DFT results

According to r2SCAN+rVV10 on rev-vdW-DF2 geometries, an ordered monolayer of the alkyne C14H26 (R-C≡CH → RCC* + ½ H2, R = dodecyl) on adsorbate-free Cu(111) surface (remark: not checked against measurements; a small difference, which magnifies errors) has a reaction energy per added molecule (on going from 3.64 to 4.55 per nm², negative if favourable) of -1.6 eV and a reaction energy per added molecule (on going from 4.55 to 5.21 per nm², negative if favourable) of -2.2 eV.
According to optB88-vdW//r2SCAN+rVV10, an inhibitor layer of HCOOH (bound by HCOOH + OH* → CHO2* + H2O) on methylated amorphous SiO2 (a model of SiOCH), with 2.8 Si-CH3 and 1.4 OH per nm² (1.45 nm² cell) (remark: r2SCAN+rVV10 missed its lab check on layers' densities and losses; another form might fill its gaps; one patch of a glass that a learned potential made; the full layer is unfavourable at 200 °C and 100 Pa; the slab may have a lower form) has a reaction energy per added molecule (from 0.7 to 1.4 per nm²) of 0.49 eV.
At the BEEF-vdW on rev-vdW-DF2 geometries level, an ordered monolayer of the alcohol C4H10O (R-OH → RO* + H*, R = butyl, H* on a surface anion) on adsorbate-free monoclinic HfO<sub>2</sub>(001) surface (remark: not checked against measurements; a small difference, which magnifies errors) shows a reaction energy per added molecule (on going from 2.53 to 3.79 per nm², negative if favourable) of -1.2 eV.